DFT results

We ran MACE-MPA-0 (machine-learned potential) on PtZn3 [P-6m2, #187] and found that its C44 is 35.49 GPa, its Hill-averaged Poisson ratio is 0.331, its polycrystalline longitudinal elastic wave velocity v_l is 3.574 km/s, its transverse wave speed c_T in a polycrystalline solid is 1.797 km/s and its θ_D from elastic constants is 243.6 K.
We ran DFT-PBEsol on Sr2TlInBr6 [R3, #146] and found that its C44 is 6.69 GPa, its Hill-averaged Poisson ratio is 0.385, its polycrystalline longitudinal elastic wave velocity v_l is 2.419 km/s, its transverse wave speed c_T in a polycrystalline solid is 1.047 km/s and its θ_D from elastic constants is 105.2 K.
We ran PET-OMat-S (machine-learned potential) on Mg2CdZnTe4 [P3m1, #156] and found that its C44 is 11.70 GPa, its Hill-averaged Poisson ratio is 0.328, its polycrystalline longitudinal elastic wave velocity v_l is 3.463 km/s, its transverse wave speed c_T in a polycrystalline solid is 1.752 km/s and its θ_D from elastic constants is 180.9 K.
We ran PET-OMat-S (machine-learned potential) on Ni2Au [I4/mmm, #139] and found that its C44 is 93.55 GPa, its Hill-averaged Poisson ratio is 0.374, its polycrystalline longitudinal elastic wave velocity v_l is 4.205 km/s, its transverse wave speed c_T in a polycrystalline solid is 1.884 km/s and its θ_D from elastic constants is 268.0 K.
We ran PET-MAD-S 1.6 (machine-learned potential) on MgCd2Zn2Te5 [I-4m2] and found that its C44 is 22.77 GPa, its Hill-averaged Poisson ratio is 0.315, its polycrystalline longitudinal elastic wave velocity v_l is 3.476 km/s, its transverse wave speed c_T in a polycrystalline solid is 1.806 km/s and its θ_D from elastic constants is 189.4 K.
When AsOBr [P4/nmm, #129] is calculated with SevenNet-0+D3(BJ) (machine-learned potential), the C44 is 1.94 GPa and the Hill-averaged Poisson ratio is 0.350.
When YNiGa [P63/mmc, #194] is calculated with PET-OMat-S (machine-learned potential), the C44 is 36.21 GPa, the Hill-averaged Poisson ratio is 0.341, the polycrystalline longitudinal elastic wave velocity v_l is 4.468 km/s, the transverse wave speed c_T in a polycrystalline solid is 2.196 km/s and the θ_D from elastic constants is 277.2 K.
When Mg3AsCl3 [Pm-3m, #221] is calculated with N12, the C44 is 33.30 GPa, the Hill-averaged Poisson ratio is 0.228, the polycrystalline longitudinal elastic wave velocity v_l is 5.795 km/s, the transverse wave speed c_T in a polycrystalline solid is 3.438 km/s and the θ_D from elastic constants is 414.7 K.
When Cd2Be4S5Se [R3m, #160] is calculated with PET-OMAD-S (machine-learned potential), the C44 is 30.76 GPa, the Hill-averaged Poisson ratio is 0.291, the polycrystalline longitudinal elastic wave velocity v_l is 5.604 km/s, the transverse wave speed c_T in a polycrystalline solid is 3.040 km/s and the θ_D from elastic constants is 386.6 K.
We ran PET-OMat-S (machine-learned potential) on KRhTe2 [P-3m1, #164] and found that its C44 is 19.24 GPa, its Hill-averaged Poisson ratio is 0.279, its polycrystalline longitudinal elastic wave velocity v_l is 3.506 km/s, its transverse wave speed c_T in a polycrystalline solid is 1.942 km/s and its θ_D from elastic constants is 210.1 K.
When Ti3Co2Ni3 [P-62m, #189] is calculated with PET-OMat-S (machine-learned potential), the C44 is 57.01 GPa, the Hill-averaged Poisson ratio is 0.359, the polycrystalline longitudinal elastic wave velocity v_l is 5.731 km/s, the transverse wave speed c_T in a polycrystalline solid is 2.691 km/s and the θ_D from elastic constants is 385.3 K.
When LaPt3Ga4 [P4/mmm, #123] is calculated with PET-OMAD-S (machine-learned potential), the C44 is 21.41 GPa, the Hill-averaged Poisson ratio is 0.446, the polycrystalline longitudinal elastic wave velocity v_l is 3.475 km/s, the transverse wave speed c_T in a polycrystalline solid is 1.087 km/s and the θ_D from elastic constants is 138.9 K.
When SnGeSSe [R3m, #160] is calculated with PET-OMAD-S (machine-learned potential), the C44 is 37.88 GPa, the Hill-averaged Poisson ratio is 0.264, the polycrystalline longitudinal elastic wave velocity v_l is 3.810 km/s, the transverse wave speed c_T in a polycrystalline solid is 2.158 km/s and the θ_D from elastic constants is 251.9 K.
When Ba2PtAl2 [R-3m, #166] is calculated with MACE-MPA-0 (machine-learned potential), the C44 is 0.45 GPa and the Hill-averaged Poisson ratio is 0.297.
When RbLaTl2I6 [R3] is calculated with SevenNet-0 (machine-learned potential), the C44 is 2.07 GPa, the Hill-averaged Poisson ratio is 0.420, the polycrystalline longitudinal elastic wave velocity v_l is 1.443 km/s, the transverse wave speed c_T in a polycrystalline solid is 0.537 km/s and the θ_D from elastic constants is 48.36 K.
When Ba2Ca2SbTe2Cl [I4/mmm, #139] is calculated with PET-MAD-S 1.6 (machine-learned potential), the C44 is 12.45 GPa, the frequency of the highest optical mode at Γ in the computed cell is 160.8 1/cm, the Hill-averaged Poisson ratio is 0.245, the polycrystalline longitudinal elastic wave velocity v_l is 3.607 km/s, the transverse wave speed c_T in a polycrystalline solid is 2.097 km/s and the θ_D from elastic constants is 206.4 K.
When InAl3NSb3 [R3m, #160] is calculated with hybrid DFT (HSE06) (remark: doubtful: the cell is unstable against strain in DFT), the C44 is 24.54 GPa, the Hill-averaged Poisson ratio is 0.382, the polycrystalline longitudinal elastic wave velocity v_l is 4.254 km/s, the transverse wave speed c_T in a polycrystalline solid is 1.858 km/s and the θ_D from elastic constants is 215.7 K.
We ran DFT-PBEsol on CuAu-ordered CuInS2 [P-4m2, #115] and found that its C44 is 35.62 GPa, its Hill-averaged Poisson ratio is 0.345, its polycrystalline longitudinal elastic wave velocity v_l is 4.801 km/s, its transverse wave speed c_T in a polycrystalline solid is 2.334 km/s and its θ_D from elastic constants is 283.9 K. Measurements on CuInS2 (I-42d) find a Debye temperature of 264 K (bulk).
When BaZn3Ga [I4mm, #107] is calculated with PET-OMAD-S (machine-learned potential), the C44 is 30.39 GPa, the Hill-averaged Poisson ratio is 0.307, the polycrystalline longitudinal elastic wave velocity v_l is 3.509 km/s, the transverse wave speed c_T in a polycrystalline solid is 1.852 km/s and the θ_D from elastic constants is 222.6 K.
We ran PET-OMAD-S (machine-learned potential) on BeZn4Se5 [R3m, #160] and found that its C44 is 26.41 GPa, its Hill-averaged Poisson ratio is 0.298, its polycrystalline longitudinal elastic wave velocity v_l is 4.477 km/s, its transverse wave speed c_T in a polycrystalline solid is 2.400 km/s and its θ_D from elastic constants is 288.0 K.
When TiZrSnC [P63mc, #186] is calculated with MACE-MPA-0 (machine-learned potential), the C44 is 73.80 GPa, the Hill-averaged Poisson ratio is 0.266, the polycrystalline longitudinal elastic wave velocity v_l is 6.000 km/s, the transverse wave speed c_T in a polycrystalline solid is 3.388 km/s and the θ_D from elastic constants is 440.5 K.
We ran PET-MAD-S 1.6 (machine-learned potential) on NbTi5C6 [P-3m1, #164] and found that its C44 is 188.3 GPa, its Hill-averaged Poisson ratio is 0.210, its polycrystalline longitudinal elastic wave velocity v_l is 9.480 km/s, its transverse wave speed c_T in a polycrystalline solid is 5.744 km/s and its θ_D from elastic constants is 865.3 K.
When Sr2AuCu [Fm-3m, #225] is calculated with vdW-DF-cx, the C44 is 25.48 GPa, the Hill-averaged Poisson ratio is 0.278, the polycrystalline longitudinal elastic wave velocity v_l is 3.262 km/s, the transverse wave speed c_T in a polycrystalline solid is 1.809 km/s and the θ_D from elastic constants is 202.4 K.
We ran PET-MAD-S 1.6 (machine-learned potential) on NaBO2 [I-42d] and found that its C44 is 107.3 GPa, its Hill-averaged Poisson ratio is 0.250, its polycrystalline longitudinal elastic wave velocity v_l is 9.368 km/s, its transverse wave speed c_T in a polycrystalline solid is 5.409 km/s and its θ_D from elastic constants is 878.4 K.
We ran PET-OMat-S (machine-learned potential) on BaCdAu2Ga [I-4m2] and found that its C44 is 15.30 GPa, its Hill-averaged Poisson ratio is 0.394, its polycrystalline longitudinal elastic wave velocity v_l is 2.691 km/s, its transverse wave speed c_T in a polycrystalline solid is 1.125 km/s and its θ_D from elastic constants is 128.7 K.
We ran PET-OMat-S (machine-learned potential) on CdPbP2 [I-42d, #122] and found that its C44 is 29.67 GPa, its Hill-averaged Poisson ratio is 0.308, its polycrystalline longitudinal elastic wave velocity v_l is 3.659 km/s, its transverse wave speed c_T in a polycrystalline solid is 1.928 km/s and its θ_D from elastic constants is 211.7 K.
When CsScSeTe [R3m, #160] is calculated with MACE-MPA-0 (machine-learned potential), the C44 is 21.07 GPa, the Hill-averaged Poisson ratio is 0.237, the polycrystalline longitudinal elastic wave velocity v_l is 3.558 km/s, the transverse wave speed c_T in a polycrystalline solid is 2.088 km/s and the θ_D from elastic constants is 214.4 K.
When Ga7NAs6 [R3m, #160] is calculated with PET-OMat-S (machine-learned potential), the C44 is 31.51 GPa, the Hill-averaged Poisson ratio is 0.299, the Vickers hardness (empirical model) is 4.377 GPa, the polycrystalline longitudinal elastic wave velocity v_l is 4.447 km/s, the transverse wave speed c_T in a polycrystalline solid is 2.380 km/s and the θ_D from elastic constants is 282.2 K.
When MgNb2Rh3 [P4/mmm] is calculated with PET-OMat-S (machine-learned potential), the C44 is 78.68 GPa and the Hill-averaged Poisson ratio is 0.335.
When BaPtBiO6 [P312, #149] is calculated with MACE-MPA-0 (machine-learned potential), the C44 is 25.05 GPa, the Hill-averaged Poisson ratio is 0.336, the polycrystalline longitudinal elastic wave velocity v_l is 3.996 km/s, the transverse wave speed c_T in a polycrystalline solid is 1.988 km/s and the θ_D from elastic constants is 256.9 K.
We ran PET-OMAD-S (machine-learned potential) on Ta4MoW5 [P4/mmm, #123] and found that its C44 is 72.39 GPa, its Hill-averaged Poisson ratio is 0.361, its polycrystalline longitudinal elastic wave velocity v_l is 4.387 km/s, its transverse wave speed c_T in a polycrystalline solid is 2.046 km/s and its θ_D from elastic constants is 270.4 K.
We ran Stillinger-Weber (force field) on CdHg2Zn2S5 [I-4m2, #119] and found that its C44 is 22.61 GPa, its Hill-averaged Poisson ratio is 0.346, its polycrystalline longitudinal elastic wave velocity v_l is 4.261 km/s, its transverse wave speed c_T in a polycrystalline solid is 2.066 km/s and its θ_D from elastic constants is 243.8 K.